Calculated properties

compound & case & functional & remark & result \\
\hline
dried non-crystalline SiO2 with strained, surface-exposed Si and free OH at an areal density of 1.4 nm⁻² & O atom (bonded to H and O; donating an H bond to O) of intact adsorbed H2O2, adsorbed at an areal density of 0.69/nm² & r2SCAN+rVV10 & one small patch, and a learned potential made the glass; the surface is metastable, as it has a lower form & bond distance R(O–H) 0.99 Å; bond length d(O-O) 1.46 Å; donated H-bond length (H···O) 1.69 Å; vertical offset Δz from the highest non-H atom of the pre-adsorption surface 0.5 Å \\
hydroxylated (0001) slab of wurtzite ZnO (bridging OH: 5.6 nm⁻²) & surface O atom (bonded to H and Zn, and to Zr of the adsorbate; donating an H bond to O; 0.6 Å above the adsorbate-free surface's top heavy atom) beside the adsorbed product of the step O-H* + ZrCl4 → O-ZrCl3* + HCl, adsorbed at an areal density of 0.92/nm² & r2SCAN+rVV10 & the slab has an unscreened polarization field; the product may have lower forms & bond distance R(O–H) 1.01 Å; bond distance R(O–Zn) 2.00 Å; surface–adsorbate O–Zr bond length 2.05 Å; donated H-bond length (H···O) 1.61 Å \\
hydroxyl-covered monoclinic ZrO2(-111) with a bridging OH density of 4.5 × 10¹⁴ cm⁻² & surface O atom (bonded to H and Zr, and to C of the adsorbate; 0.7 Å above the adsorbate-free surface's top heavy atom) beside intact adsorbed acetylacetone (enol), adsorbed at an areal density of 0.75/nm² & r2SCAN+rVV10 & at best metastable, as a reacted form is lower; a bond of the surface opens & bond distance R(O–H) 0.97 Å; bond distance R(O–Zr) 2.42 Å; surface–adsorbate O–C bond length 1.50 Å \\
Si(111), with one H on each top Si atom & O atom (in OH; bonded to H, and to Si of the surface; one of 2 alike) of reacted H2O2 (split into 2 × OH (on Si)), coverage 0.87 per nm² & r2SCAN+rVV10 & other products may be lower & bond distance R(O–H) 0.96 Å; d(O–Si_surf) 1.66 Å; vertical offset Δz from the highest non-H atom of the pre-adsorption surface 1.8 Å \\
hydroxylated α-Al2O3(1-102), with 4.1 terminal OH and 4.1 bridging OH per nm² & surface O atom (bonded to H and Al, and to Hf of the adsorbate; 0.1 Å above the adsorbate-free surface's top heavy atom; one of 2 alike) beside the adsorbed product of the step O-H* + HfCl4 → O-HfCl3* + HCl, coverage 0.82 per nm² & r2SCAN+rVV10 & the product may have lower forms & bond distance R(O–H) 0.97 Å; bond distance R(O–Al) 1.86 Å; surface–adsorbate O–Hf bond length 2.11 Å \\
bare TiN(100) & O atom (in OH; bonded to H, and to Ti of the surface; donating an H bond to O; one of 2 alike) of reacted H2O2 (split into 2 × OH (on Ti)), coverage 0.86 per nm² & r2SCAN+rVV10 & other products may be lower & bond distance R(O–H) 0.98 Å; d(O–Ti_surf) 1.82 Å; donated H-bond length (H···O) 1.89 Å; vertical offset Δz from the highest non-H atom of the pre-adsorption surface 2.0 Å \\
clean (100) surface of MgO & surface O atom (bonded to H and 5 Mg; donating 2 H bonds to O; 0.1 Å above the adsorbate-free surface's top heavy atom) beside reacted HCOOH (split into CHO2 (on Mg) and H (on O)), adsorbed at an areal density of 0.71/nm² & r2SCAN+rVV10 & other products may be lower & bond distance R(O–H) 0.98 Å; d_min(O–Mg) 2.10 Å; d_max(O–Mg) 2.34 Å; r(H···O) of the shortest donated H-bond 1.83 Å \\
4H-SiC(0001), with one H on each top Si atom & O atom (in OH; bonded to H, and to Si of the surface) of reacted atomic O (turned into OH (with H from the slab, on Si)), coverage 1.02 per nm² & r2SCAN+rVV10 & other products may be lower & bond distance R(O–H) 0.96 Å; d(O–Si_surf) 1.64 Å; vertical offset Δz from the highest non-H atom of the pre-adsorption surface 1.6 Å \\
clean (10-10) surface of AlN & O atom (bonded to H and C, and to Al of the surface) of intact adsorbed acetylacetone (enol), adsorbed at an areal density of 1.08/nm² & r2SCAN+rVV10 & at best metastable, as a reacted form is lower & bond distance R(O–H) 0.96 Å; bond distance R(O–C) 1.57 Å; d(O–Al_surf) 1.92 Å; vertical offset Δz from the highest non-H atom of the pre-adsorption surface 1.5 Å \\
bare amorphous InGaZnO4 & surface O atom (bonded to H, Zn, In and Ga; donating an H bond to O; 1.9 Å below the adsorbate-free surface's top heavy atom) beside reacted H2O (split into OH (on Ga and In) and H (on O)), coverage 0.86 per nm² & r2SCAN+rVV10 & one small patch, and a learned potential made the glass; other products may be lower & bond distance R(O–H) 0.98 Å; bond distance R(O–Zn) 2.04 Å; bond distance R(O–In) 2.24 Å; bond distance R(O–Ga) 2.26 Å; donated H-bond length (H···O) 2.12 Å \\
Ge(100)-(2×1) with one OH and one H coadsorbed on each dimer in a non-alternating arrangement along the row & surface O atom (bonded to H and Ge, and to Hf of the adsorbate; 0.1 Å above the adsorbate-free surface's top heavy atom) beside the adsorbed product of the step O-H* + HfCl4 → O-HfCl3* + HCl, adsorbed at an areal density of 0.78/nm² & r2SCAN+rVV10 & the product may have lower forms & bond distance R(O–H) 0.97 Å; bond distance R(O–Ge) 1.91 Å; surface–adsorbate O–Hf bond length 2.22 Å \\
hydroxylated monoclinic HfO2(-111), with 2.3 terminal OH and 2.3 bridging OH per nm² & surface O atom (bonded to H and Hf, and to Ta of the adsorbate; 0.1 Å above the adsorbate-free surface's top heavy atom) beside intact adsorbed Ta(NMe2)5, coverage 0.76 per nm² & r2SCAN+rVV10 & at best metastable, as a reacted form is lower & bond distance R(O–H) 0.97 Å; bond distance R(O–Hf) 2.09 Å; surface–adsorbate O–Ta bond length 2.29 Å \\
hydroxylated hexagonal La2O3(0001) (10.0 OH/nm²) & surface O atom (bonded to H and 2 La, and to Hf of the adsorbate; donating an H bond to O; 0.1 Å above the adsorbate-free surface's top heavy atom; one of 2 alike) beside the adsorbed product of the step O-H* + HfCl4 → O-HfCl3* + HCl, adsorbed at an areal density of 0.83/nm² & r2SCAN+rVV10 & one of several forms of this termination; the surface is metastable, as it has a lower form; the product may have lower forms & bond distance R(O–H) 0.97 Å; d_min(O–La) 2.53 Å; d_max(O–La) 2.95 Å; surface–adsorbate O–Hf bond length 2.11 Å; donated H-bond length (H···O) 2.10 Å \\
Ir(111)-(2×2)-O (θ = 1/4, fcc sites) & surface O atom (bonded to H and Ir, and to Si of the adsorbate; 1.0 Å above the adsorbate-free surface's top heavy atom) beside reacted SiHMe3 (split into C3H9Si (on O) and H (on O)), adsorbed at an areal density of 0.98/nm² & r2SCAN+rVV10 & other products may be lower & bond distance R(O–H) 0.97 Å; bond distance R(O–Ir) 2.24 Å; surface–adsorbate O–Si bond length 1.71 Å \\
gaseous water (H2O) & O atom (bonded to 2 H), molecule in vacuo & r2SCAN+rVV10 & - & bond distance R(O–H) 0.96 Å \\
bare GaAs(110) & O atom (bonded to H and C; donating an H bond to O) of intact adsorbed acetylacetone (enol), coverage 0.74 per nm² & r2SCAN+rVV10 & - & bond distance R(O–H) 1.00 Å; bond distance R(O–C) 1.31 Å; donated H-bond length (H···O) 1.64 Å; vertical offset Δz from the highest non-H atom of the pre-adsorption surface 2.2 Å \\
gaseous tert-butanol (tBuOH) & O atom (bonded to H and C), isolated molecule & r2SCAN+rVV10 & - & bond distance R(O–H) 0.96 Å; bond distance R(O–C) 1.44 Å \\
Ru(0001) (clean surface) & O atom (bonded to H and C, and to Ru of the surface) of intact adsorbed EtOH, adsorbed at an areal density of 0.99/nm² & r2SCAN+rVV10 & - & bond distance R(O–H) 0.97 Å; bond distance R(O–C) 1.45 Å; d(O–Ru_surf) 2.25 Å; vertical offset Δz from the highest non-H atom of the pre-adsorption surface 2.3 Å \\
Mo(110) (clean surface) & O atom (in OH; bonded to H, and to 2 Mo of the surface) of reacted MeSO3H (split into CH3OS (on Mo), O (on Mo) and OH (on Mo)), adsorbed at an areal density of 0.89/nm² & r2SCAN+rVV10 & other products may be lower & bond distance R(O–H) 0.97 Å; d(O–Mo_surf) 2.12 Å; vertical offset Δz from the highest non-H atom of the pre-adsorption surface 1.7 Å \\
β-Si3N4(0001) termination carrying 6.0 NH2 + 6.0 NH per nm² & O atom (in a molecule with no bond to the surface; bonded to H and C; donating an H bond to N) of intact adsorbed HCOOH, adsorbed at an areal density of 0.67/nm² & r2SCAN+rVV10 & - & bond distance R(O–H) 1.07 Å; bond distance R(O–C) 1.31 Å; donated H-bond length (H···N) 1.52 Å; vertical offset Δz from the highest non-H atom of the pre-adsorption surface 2.1 Å \\
clean Si-Co-Si trilayer-terminated CoSi2(111) & O atom (bonded to 2 H, and to Si of the surface) of intact adsorbed H2O, adsorbed at an areal density of 0.91/nm² & r2SCAN+rVV10 & - & bond distance R(O–H) 0.98 Å; d(O–Si_surf) 1.99 Å; vertical offset Δz from the highest non-H atom of the pre-adsorption surface 1.9 Å \\
clean (010)-oriented NiSi surface (Pnma convention, b shorter than a and c) & O atom (bonded to H and C, and to Ni of the surface) of intact adsorbed CF3COOH, adsorbed at an areal density of 0.89/nm² & r2SCAN+rVV10 & the thin slab distorts; the surface is metastable, as it has a lower form; at best metastable, as a reacted form is lower & bond distance R(O–H) 0.97 Å; bond distance R(O–C) 1.45 Å; d(O–Ni_surf) 2.12 Å; vertical offset Δz from the highest non-H atom of the pre-adsorption surface 1.9 Å \\